Q: What does RPBE give for orthorhombic Rh2Si (space group Pnma) (Co2Si-type, b < a < c, uniaxial tension along [001], all other stress components relaxed) (remark: not checked against measurements)?
A: The nominal tensile strain at the stress maximum is 20 %.

Task: estimate the HSE06 hybrid DFT result for C on O's site near the interface of amorphous SiO2 on amorphous InGaZnO4 (6.7 Å into the amorphous InGaZnO4 from interface 2) (remark: one site in one model; one charge is only metastable; the glass itself may hold the carrier; includes a wider rearrangement of the stack; an unsure charge correction; its depth differs with its charge; this method missed its lab check).
Answer: (+6/+4) charge transition level above the VBM of amorphous InGaZnO4 2.65 eV

Task: estimate the r2SCAN+rVV10 result for a (100) superlattice of anatase TiO2 and SiO2 (2 and 1 cation planes in turn, stress-free, space group P1, the ideal anatase cell's axes) (remark: not checked against measurements).
Answer: lattice parameter a 3.499 Å, lattice constant b 3.759 Å, c 10.053 Å, V/Z 33.05 Å^3 and max. cell-angle deviation from 90° 0.5 degrees

Q: What does r2SCAN on HSE06 geometries give for Hf on La's site next to interstitial O in hexagonal La2O3 (space group P-3m1) (charge 0, spin 1/2, about Cs symmetry, nucleus: La with 7 O at 2.33 to 2.92 Å, 5.27 Å from the atom with the most spin) (remark: this charge is never the stable one)?
A: The net unpaired spin inside the atomic Voronoi polyhedron is 0.000 electrons.

Q: What does harmonic transition-state theory on r2SCAN+rVV10//rev-vdW-DF2 give for the surface reaction RhCl(PF3)2_ads → Rh(PF3)2_ads + Cl_ads on Rh(211) with 5.6 × 10¹⁴ cm⁻² of preadsorbed Cl (in-plane cell area 1.78 nm²) (remark: the same calculation in rev-vdW-DF2 missed its lab check on clean surfaces' barriers; the saddle has no imaginary mode on a rigid slab; the slab's lower magnetic state isn't used; may be too fast, as any rise to the separated fragments isn't counted)?
A: The common logarithm of the reaction probability per surface collision from the gas phase at 300 °C, layer blocking not included is 0.0.

Task: estimate the r2SCAN+rVV10 result for the band of the Ga-O stretch of OH bonded to Ga (one mode per cell) at the reacting site after the step O-SiH2(NHtBu)* + H2O → O-SiH2(OH)* + tBuNH2 (earlier: SiH2(NHtBu)2 binds at O-H and loses NHtBu as tBuNH2) on amorphous InGaZnO4 surface with 6.9 OH groups per nm² (in-plane cell area of 1.2 nm²) (remark: not checked against measurements; one small patch, and a learned potential made the glass; the product may have lower forms).
Answer: surface-normal component of the infrared intensity per cell 8.8 km/mol

Q: What does r2SCAN with HSE06 band edges give for Bi on the B site (Bi_B) in c-BN (best-case growth conditions for incorporation, μ_Bi = 0 eV and μ_B = -1.6 eV with the elemental standard states as zero) (remark: not converged with the cell's size; the defect may not keep this charge in a larger cell; not checked against measurements)?
A: The E_form at the VBM (q = -1) is 23.32 eV.

Q: What does ωB97M-V//ωB97X-D3(BJ) give for the gas-phase dissociative electron attachment e⁻ + RhCp(NCMe) → Rh(NCMe)⁻ + Cp (NCMe: acetonitrile) (remark: not checked against measurements; a ground state's spin is unsure; spin-contaminated)?
A: The thermochemical threshold at 0 K is 2.84 eV.

Task: estimate the r2SCAN+rVV10 with HSE06 band edges result for Gd on Bi's site in rhombohedral Bi2Te3 (space group R-3m) (in the growth that favours it most, with chemical potentials relative to the elements of -3.52 eV for Gd and 0 eV for Bi) (remark: the guest's 4f shell is frozen; not checked against measurements).
Answer: E_form at the VBM (q = +2) 1.13 eV, E_form at the VBM (q = 0) 0.23 eV and formation energy ΔEf with the Fermi level at the center of the bandgap 0.23 eV

Task: estimate the DD-RSH-CAM result for As on the F site (As_F) in trigonal YOF (remark: an unsure finite-size correction; the host's gap may be too wide).
Answer: ε(+4/+6) − Ev 3.19 eV and Ec − ε(+4/+6) 5.34 eV

Task: estimate the r2SCAN meta-GGA result for a Be–O defect pair (Be_In–O_P) in zinc-blende InP (net charge 0 e).
Answer: P Bader charge averaged over 3 atoms located 3.0 Å from the center of the defect -1.15 e, In Bader charge averaged over 3 atoms located 3.1 Å from the center of the defect 1.02 e, P Bader charge averaged over 2 atoms located 4.2 Å from the center of the defect -0.83 e, In Bader charge averaged over 3 atoms located 5.2 Å from the center of the defect 0.82 e, P Bader charge averaged over 3 atoms located 5.3 Å from the center of the defect -0.83 e and P Bader charge averaged over 2 atoms located 6.0 Å from the center of the defect -0.83 e

Task: estimate the transition-state theory with Eckart tunneling on PW6B95-D3(BJ)//ωB97X-D3(BJ) result for the protonolysis reaction AlCl3 + CH3C(O)OH → Al(CH3C(O)O)Cl2 + HCl in the gas phase (remark: the same calculation in ωB97M-V missed its lab check on rates; overstated, as the saddle lies below the reactants).
Answer: log₁₀ of the rate coefficient in cm³ molecule⁻¹ s⁻¹ at 100 °C in the high-pressure limit -9.8, log₁₀ of the rate coefficient in cm³ molecule⁻¹ s⁻¹ at 200 °C in the high-pressure limit -10.6, log₁₀ of the rate coefficient in cm³ molecule⁻¹ s⁻¹ at 300 °C in the high-pressure limit -11.1 and log₁₀ of the rate coefficient in cm³ molecule⁻¹ s⁻¹ at 400 °C in the high-pressure limit -11.5

Q: What does r2SCAN+rVV10//rev-vdW-DF2 give for CH3 on Ru(10-15) in the presence of preadsorbed acac (1.8 ligands/nm²) (1.69 nm² cell, acac: acetylacetonate) (remark: the same calculation in rev-vdW-DF2 missed its lab check on clean surfaces; the clean surface's cell may differ in width)?
A: The weakening of adsorption relative to the clean surface (positive if weaker) is -0.13 eV.

Task: estimate the ωB97M-V//ωB97X-D3(BJ) result for the reactant complex of the gas-phase abstraction Co(tmeda)Cl2 + Cl → Co(CH3N(CH2)CH2CH2N(CH3)CH3)Cl2 + HCl (triplet; tmeda: tetramethylethylenediamine) (remark: not checked against measurements).
Answer: enthalpy at 298 K with respect to the infinitely separated reactants -91.2 kJ/mol

Task: estimate the PBE0-D3(BJ)/SMD//B3LYP-D4 result for Ge–Si oxidation by H2SO5(aq) in SiGe modeled as the GeH(OH)2-SiH3 cluster (multi-step oxidation pathway, 3 extra explicit waters, 1 mol L⁻¹ pre-associated etchant) (remark: this method missed its lab check; the change with temperature is unreliable; ωB97M-V's barriers for Ge and SiGe are far above those from measured etch rates).
Answer: log₁₀(k_TST/s⁻¹) per bond (80 °C, [preassociated etchant] = 1 M) 0.4 and log₁₀(k_TST/s⁻¹) per bond (130 °C, [preassociated etchant] = 1 M) 0.7

Q: What does ωB97X-D3(BJ) give for the product complex of the gas-phase ligand exchange Mo((CH3)3CN)2(N(CH3)2)2 + Al(CH3)3 → Mo((CH3)3CN)2(N(CH3)2)(CH3) + Al(N(CH3)2)(CH3)2 (singlet state)?
A: The length of the Mo–N bond that is cleaved in the reaction is 2.28 Å, the Mo-N Mayer bond order (bond broken by the reaction) is 0.44, the length of the Al–C bond that is cleaved in the reaction is 4.55 Å, the Al-C Mayer bond order (bond broken by the reaction) is 0.00, the r(Mo–C) for the bond made in the reaction is 2.17 Å and the Mayer bond order for the molybdenum–carbon bond established in the course of the reaction is 1.12.

Task: estimate the TASK result for O interstitial (O_i) near the interface, m-HfO2(001) on a-SiO2 (depth of 0.1 Å in amorphous SiO2 from interface 2, 2 Si neighbor(s) in charge state 0, 2 Si neighbor(s) in charge state -2) (remark: one site in one model; shallow levels aren't counted; includes a wider rearrangement of the stack; the defect moves or rebonds away from this site; its depth differs with its charge).
Answer: most stable charge state for EF at the valence band maximum of monoclinic HfO2 0.00 e and lowest-formation-energy charge state for EF at the conduction band edge of m-HfO2 -2 e

Task: estimate the r2SCAN+rVV10 result for the band of the symmetric C-H stretch of CH3 bonded to Si (one mode per cell) at the reacting site after the step SiH3CH3(g) → SiH3* + CH3* (at the two atoms of one dimer (bare Si and bare Ge)) on otherwise H-covered Si(001)-2×1 (2.4 nm² cell) (remark: the product may have lower forms).
Answer: harmonic wavenumber 3012 cm^-1, 0→1 transition wavenumber (Morse oscillator estimate) 2884 cm^-1 and harmonic freq. (deuterated, H → D) 2160 cm^-1

Task: estimate the r2SCAN+rVV10 result for the band of the rock of CH3 bonded to Al (the higher in wavenumber of 2 such; 3 modes per cell) at the reacting site after the step O-SiMe3* + [AlMe2(OiPr)]2 → O-Al2Me3(OiPr)2* + SiMe4 (earlier: SiMe3(NMe2) binds at O-H and loses NMe2 as HNMe2) on α-cristobalite SiO2(101) with 4.9 single silanols per nm² (1.6 nm² cell) (remark: such values missed their lab check in r2SCAN+rVV10; the product may have lower forms; less sure, as it couples to atoms that were held).
Answer: ω_harm (lowest mode of the band) 717 cm^-1, harmonic vibrational frequency of the band's highest mode 751 cm^-1, band position in the harmonic approximation with the electric vector perpendicular to the surface 747 cm^-1 and ν̃_harm for in-plane polarised light 730 cm^-1

Task: estimate the HSE06 hybrid DFT result for Mg on Al's site next to Mg on Al's site in alpha-Al2O3 (space group R-3c) (charge -1, spin 1/2, about C1 symmetry).
Answer: total spin-up minus spin-down population of the Al atoms -0.01 electrons, total spin-up minus spin-down population of the Mg atoms 0.00 electrons and total spin-up minus spin-down population of the O atoms 1.01 electrons

Task: estimate the HSE06 on r2SCAN+rVV10 geometries result for calcium and titanium co-doped AlN, hexagonal BN-like polymorph with planarity enforced, 8.33% and 8.33% of cation sites respectively (epitaxially strained to the (0001) plane of the wurtzite phase at -2% biaxial strain, single Al40Ca4Ti4N48 SQS) (remark: not checked against measurements).
Answer: film energy relative to the wurtzite-type film 520.3 meV per formula unit

Task: estimate the LAK on r2SCAN geometries result for orthorhombic Pmc2₁ MgZnO2 with Nb at 1.3×10²¹ cm⁻³ on 6.25% of Mg sites (ordered alloy phase, periodic dopants in the neutral charge state, undoped r2SCAN lattice vectors, spin-orbit effects omitted) (remark: not checked against measurements).
Answer: ΔEV on doping (host-core aligned) -0.058 eV, valence-band-edge spectral weight after doping 93 %, Nb contribution to the valence band maximum 0.3 %, valence-band-edge spin splitting ΔEv (minority − majority) 0.007 eV, conduction-band shift ΔEc relative to the undoped crystal, aligned at the host cores -0.051 eV and CBM spectral weight 96 %

Task: estimate the r2SCAN meta-GGA result for As in an interstitial position (As_i) in cubic Y2O3 (most stable configuration on the diffusion path) (remark: not checked against measurements).
Answer: charge-state +3 relaxation volume, Fermi level pinned to the valence band edge 12.3 Å^3 and trace of the relaxation volume tensor for q = +3, EF at the CBM 25.4 Å^3

Q: What does PBE0-D3(BJ)/SMD//B3LYP-D4 give for cleavage of the Si–N bond of the Si(NH2)2-NH unit of cyclic Si(NH2)2NH(SiH2NH)3, a cluster model of Si3N4, by F⁻ in aqueous solution (1 M etchant, 3 more waters treated explicitly, associative channel, distinct from the lowest-lying path found) (remark: this method missed its lab check; ωB97M-V's Si-N barriers are far below those from measured etch rates)?
A: The Δ‡G at 25 °C (greatest increase from the reactants or any preceding local minimum) is 85.4 kJ/mol.

Q: What does HSE06 hybrid DFT give for the oxygen vacancy with an added hydrogen atom near the interface of HfO2 deposited on GaN(0001) (a-HfO2/GaN(0001) Ga-face, interface 1, 0.8 Å into the a-HfO2) (remark: one site in one model)?
A: The net spin magnetic moment in charge state -1 is 0.00 μB, the distance from the H atom to its nearest bonded neighbor, Hf, in the -1 charge state is 1.921 Å and the atomic charge of H in the intrinsic atomic orbital basis, charge state -1 is -0.22 e.

Q: What does r2SCAN+rVV10 give for interstitial B at the coincidence interface of B20 CoSi(001) with two sheets of graphene (one solute atom per 0.77 nm², matched at 4:15 surface cells, rotated by 15°, graphene strained by 0.8% and -3%) (remark: not checked against measurements; an idealized interface, with no sites tried inside the graphene; r2SCAN probably overstates its magnetism; may not be fully relaxed; the host has moments that may be an artifact; the interface was relaxed in a higher electronic state)?
A: The ground-state-site segregation energy from an interstitial site in bulk CoSi (negative if energetically favourable) is -1.48 eV.

Q: What does RPBE//rev-vdW-DF2 give for the reaction CH3OH* → CH3O* + H* on Mo(110) precovered with 2.3 acac per nm² (1.75 nm² cell, acac: acetylacetonate) (remark: not checked against measurements; the layer has a lower arrangement that the search missed)?
A: The energy change of the surface reaction, each species adsorbed on its own is -1.03 eV.

Task: estimate the HSE06 on r2SCAN geometries result for an O atom (neighbours Zn at 1.95 Å (which has 4 O), Ga at 2.02 Å (4 O), In at 2.18 Å (5 O), Zn at 2.23 Å (4 O); 2.81 Å from the defect) at an O vacancy holding one H (charge +1; as H on metal; the missing O was bonded to 1 Ga and 3 Zn; nearest metals Zn at 2.0 Å, Zn at 2.2 Å, Ga at 2.3 Å, Zn at 2.7 Å and Zn at 3.3 Å) in amorphous In-Ga-Zn oxide (In:Ga:Zn = 2:1:2) (remark: such values missed their lab check; a learned potential made the glass).
Answer: ¹⁷O C_Q 3.97 MHz and η (EFG) 0.66

Q: What does r2SCAN on HSE06 geometries give for a Ca–Ti defect pair (Ca_Zr–Ti_Zr) in baddeleyite (ZrO2) (charge -1, spin 1/2, about C1 symmetry, nucleus: Zr with 7 O at 2.05 to 2.22 Å, 2.2 Å from the atom with the most spin) (remark: this charge is never the stable one; the isotropic part is numerically unsure by about 3 MHz; the isotropic part lacks core polarization; in a test radical the isotropic part was over 25% off the all-electron value)?
A: The ⁹¹Zr isotropic hyperfine coupling constant is 6.37 MHz.

Task: estimate the r2SCAN+rVV10 result for WS2 (space group P63/mmc) (2H polytype, in shear on (10-10) along [-12-10], other stresses relaxed) (remark: past the first instability in r2SCAN+rVV10).
Answer: lowest Christoffel eigenvalue ρv² over all propagation directions at 14% shear strain -0.2 GPa, lowest Christoffel eigenvalue ρv² over all propagation directions at 17.5% shear strain -4.1 GPa and lowest Christoffel eigenvalue ρv² over all propagation directions at 21% shear strain -8.4 GPa

Q: What does PBEsol on HSE06 geometries give for Ca on Ga's site next to a vacancy of N in wurtzite GaN (space group P63mc) (charge +1, spin 1/2, about Cs symmetry, nucleus: Ga with 3 N at 1.88 to 1.89 Å, 3.61 Å from the atom with the most spin)?
A: The ⁶⁹Ga quadrupole coupling constant is 86.1 MHz and the net unpaired spin inside the atomic Voronoi polyhedron is 0.117 electrons.

Task: estimate the r2SCAN with a full core hole result for an O atom (neighbours Zn at 1.95 Å (which has 4 O), Zn at 1.96 Å (4 O), Zn at 1.98 Å (4 O), Zn at 2.04 Å (4 O)) in amorphous indium zinc oxide with an atomic In:Zn ratio of 1:5 (pristine, quenched model 1, 1 eV broadening, energies calibrated against the measured ZnO peak) (remark: such values missed their lab check; a learned potential made the glass).
Answer: O K-edge absorption onset at a cross section of 0.25 Mb 532.10 eV, normalized first moment of the O K-edge XAS spectrum over 528–548 eV 538.48 eV, location of the 1st of 2 maxima in the O K-edge absorption cross-section 535.0 eV and O K-edge XAS peak position (peak 2 of 2) 544.6 eV